H-covered Si(111) surface, apart from the reacting sites, reaction AsH3(g) → AsH2* + H* (dissociative adsorption) at two neighbouring top atoms (bare Si and bare Si), 1.15 nm² cell; r2SCAN+rVV10 (remark: not checked against measurements); adsorption energy before reaction (negative if bound): -0.73 eV; reaction energy (from the separated reactants to the product): -2.76 eV